DFT results

Calculations on the elementary step CCHCHC(C)CHC* + * → CCHCHCCHC* + C* on Ru(0001) with harmonic transition-state theory on RPBE//rev-vdW-DF2 yield a log10 of the forward rate constant in s⁻¹ (200 °C) of 4.7, a log10 of the forward rate constant in s⁻¹ (300 °C) of 6.3, a log10 of the forward rate constant in s⁻¹ (400 °C) of 7.3 and a log10 of the backward rate constant in s⁻¹ (300 °C, per site at unit coverages) of 4.0.
Calculations on the elementary step CHC* + * → C2* + H* on Mo(111) with harmonic transition-state theory on r²SCAN+rVV10//rev-vdW-DF2 (remark: the same calculation in rev-vdW-DF2 missed its lab check on barriers) yield a log10 of the forward rate constant in s⁻¹ (200 °C) of 9.4, a log10 of the forward rate constant in s⁻¹ (300 °C) of 10.1, a log10 of the forward rate constant in s⁻¹ (400 °C) of 10.6 and a log10 of the backward rate constant in s⁻¹ (300 °C, per site at unit coverages) of 5.8.